Computed values

At the DFT (PBE) level, substitutional phosphorus on the oxygen site (next to 1 W) in alpha-WO3 (P4/nmm) (-0.8% (001) epitaxial strain, dopant fraction 1/24) (remark: doubtful: the moment doesn't fit the electron count, so bands are partly filled on this k-mesh) shows a total magnetic moment per cell of 1.221 μ_B and a highest spin magnetic moment among all atomic sites of 0.369 μ_B.
According to DFT-LDA, substitutional bromine on the selenium site in SnTiS3Se (P3m1) (1 out of 4) (remark: doubtful) has a total magnetic moment per cell of 0.001 μ_B and a highest spin magnetic moment among all atomic sites of 0.000 μ_B.
According to LAK, Al substituting for Ge in a sheet of GeCrTe3 (1 in 6) (remark: doubtful: the moment doesn't fit the electron count, so bands are partly filled on this k-mesh) has a total magnetic moment per cell of 18 μ_B and a highest spin magnetic moment among all atomic sites of 3.231 μ_B.
According to r2SCAN meta-GGA, a neutral Ge vacancy (site 3 of 7) in SiGe7 (P3m1) (72-atom cell) (remark: doubtful) has a total magnetic moment per cell of 0.250 μ_B and a highest spin magnetic moment among all atomic sites of 0.053 μ_B.
At the PBE+D3(BJ) level, a neutral missing tellurium atom in Mo2S2SeTe (P3m1) (calculated in a cell of 24 atoms) (remark: doubtful) shows a total magnetic moment per cell of 0.123 μ_B and a highest spin magnetic moment among all atomic sites of 0.038 μ_B.
According to DFT (PBEsol), a neutral missing zinc atom in ZnO (F-43m) (calculated in a cell of 32 atoms) (remark: doubtful: the moment doesn't fit the electron count, so bands are partly filled on this k-mesh) has a total magnetic moment per cell of 0.887 μ_B and a highest spin magnetic moment among all atomic sites of 0.105 μ_B.
At the PBEsol0 level, substitutional germanium on the indium site (4-fold site) in In2Zn3Te6 (P3m1) (1 out of 6) (remark: doubtful) shows a total magnetic moment per cell of 0.500 μ_B and a highest spin magnetic moment among all atomic sites of 0.086 μ_B.
At the DFT (PBEsol) level, V substituting for Ge in GeSiO4 (C2221) (1 in 4) shows a total magnetic moment per cell of 0.999 μ_B.
According to DFT (PBE), the neutral hydrogen interstitial in ZrHf3O8 (I-42m) (calculated in a cell of 24 atoms) (remark: doubtful) has a total magnetic moment per cell of 0.238 μ_B and a highest spin magnetic moment among all atomic sites of 0.041 μ_B.
At the WC level, a neutral missing oxygen atom (3-fold site) in Mn2FeCuO6 (R3) (calculated in a cell of 40 atoms) shows a total magnetic moment per cell of 6 μ_B and a highest spin magnetic moment among all atomic sites of 3.675 μ_B.
At the DFT (PBEsol) level, a neutral Si-on-Mn antisite in Li2MnSiO4 (Fmm2) (32-atom cell) shows a total magnetic moment per cell of 5 μ_B and a highest spin magnetic moment among all atomic sites of 4.357 μ_B.
At the DFT (PBE) level, a neutral missing indium atom in normal spinel In2MgO4 (calculated in a cell of 28 atoms) (remark: doubtful) shows a total magnetic moment per cell of 2.999 μ_B.
According to HSE06 hybrid DFT, substitutional niobium on the titanium site in TiHfO4 (I-4m2) (1 out of 5) (remark: doubtful) has a total magnetic moment per cell of 0.500 μ_B and a highest spin magnetic moment among all atomic sites of 0.102 μ_B.
According to r²SCAN+D3(BJ), the neutral lithium interstitial in Al3PAs2 (P3m1) (calculated in a cell of 24 atoms) (remark: doubtful) has a total magnetic moment per cell of 0.308 μ_B and a highest spin magnetic moment among all atomic sites of 0.006 μ_B.
According to DFT (PBE), a neutral missing germanium atom (site 1 of 2) in SnGe3O8 (Cmmm) (calculated in a cell of 24 atoms) has a total magnetic moment per cell of 3.969 μ_B and a highest spin magnetic moment among all atomic sites of 0.479 μ_B.
According to r2SCAN meta-GGA, substitutional fluorine on the oxygen site (site 1 of 2) in NbRb3O8 (I-42m) (1 out of 16) has a total magnetic moment per cell of 1 μ_B and a highest spin magnetic moment among all atomic sites of 0.308 μ_B.